## BaPdAlGa (space group #160)
HSE06 results
Θ_D (elastic): 226.8 K

## WGaS4 (space group C2/m)
SevenNet-0 (machine-learned potential) results
Θ_D (elastic): 282.8 K

## Ba2Bi2O2TeS2 (space group #12)
PBEsol results
Θ_D (elastic): 194.3 K

## LiSrCuCl3F3 (space group P1)
SevenNet-0 (machine-learned potential) results
remark: not the ground state
Θ_D (elastic): 230.2 K

## Hf3TiZn4 (space group #229)
SevenNet-l3i5 (machine-learned potential) results
Θ_D (elastic): 218.1 K

## Ge3Si2C (space group P3m1)
PBEsol results
Θ_D (elastic): 455.8 K

## Ti3Pt3GeSi2 (space group #44)
PBEsol results
Θ_D (elastic): 356.5 K

## Cs5AgI4 (space group #139)
PBEsol results
Θ_D (elastic): 90.97 K

## Sc2AlGaN4 (space group #160)
PBEsol results
Θ_D (elastic): 816.2 K

## LiRhS2 (space group #164)
PBEsol results
Θ_D (elastic): 395.8 K

## K2HgBr3Cl (space group #8)
PET-OMat-S+D3(BJ) (machine-learned potential) results
Θ_D (elastic): 145.2 K

## TaNbB4 (space group Pmma), 2 + 2 superlattice
PBEsol results
Θ_D (elastic): 751.1 K

## Zr4Nb4Sn3Ge (space group #38)
PET-OMat-S (machine-learned potential) results
Θ_D (elastic): 294.1 K

## B2AsP (space group P-4m2)
PBEsol results
Θ_D (elastic): 821.1 K

## Ba2CN2Br2 (space group #12)
PBEsol results
Θ_D (elastic): 180.4 K

## LiAl2NbO6 (space group #146)
r2SCAN results
Θ_D (elastic): 710.9 K